Simulation summary

Q: What does r2SCAN + spin-orbit coupling give for positive charge carriers (holes) in trigonal Tm2O2S (P-3m1)?
A: The Seebeck coefficient (1e+18 cm⁻³ doping, 600 K) is 672 μV K⁻¹, the Seebeck coefficient (1e+19 cm⁻³ doping, 600 K) is 475 μV K⁻¹, the Seebeck coefficient (1e+20 cm⁻³ doping, 600 K) is 282 μV K⁻¹ and the Seebeck coefficient (1e+21 cm⁻³ doping, 600 K) is 111 μV K⁻¹.

Q: What does HSE06 + spin-orbit coupling give for n-type carriers in orthorhombic Sr2Sn (Pnma)?
A: The Seebeck coefficient (1e+18 cm⁻³ doping, 600 K) is -469 μV K⁻¹, the Seebeck coefficient (1e+19 cm⁻³ doping, 600 K) is -291 μV K⁻¹, the Seebeck coefficient (1e+20 cm⁻³ doping, 600 K) is -159 μV K⁻¹ and the Seebeck coefficient (1e+21 cm⁻³ doping, 600 K) is -71 μV K⁻¹.

Q: What does r2SCAN + spin-orbit coupling give for positive charge carriers (holes) in stannite Cu2CdSnSe4 (remark: The undoped crystal's own electrons and holes change the coefficient by 10 μV/K or more up to 10¹⁹ per cm³ at 300 K, up to 10²⁰ at 600 K and up to 10²⁰ at 900 K, and the second set's often at heavier doping and lower temperature too. Those values, of which some even have their sign reversed, hang on the gap, and on giving electrons and holes the same relaxation time. r2SCAN can close a real gap)?
A: The Seebeck coefficient (1e+18 cm⁻³ doping, 600 K) is -46 μV K⁻¹, the Seebeck coefficient (1e+19 cm⁻³ doping, 600 K) is 23 μV K⁻¹, the Seebeck coefficient (1e+20 cm⁻³ doping, 600 K) is 231 μV K⁻¹ and the Seebeck coefficient (1e+21 cm⁻³ doping, 600 K) is 115 μV K⁻¹.

Task: estimate the HSE06 + spin-orbit coupling result for positive charge carriers (holes) in triclinic ordered CuIn0.5Al0.5Se1.5S0.5 (P1).
Answer: Seebeck coefficient (1e+18 cm⁻³ doping, 600 K) 672 μV K⁻¹, Seebeck coefficient (1e+19 cm⁻³ doping, 600 K) 474 μV K⁻¹, Seebeck coefficient (1e+20 cm⁻³ doping, 600 K) 285 μV K⁻¹ and Seebeck coefficient (1e+21 cm⁻³ doping, 600 K) 128 μV K⁻¹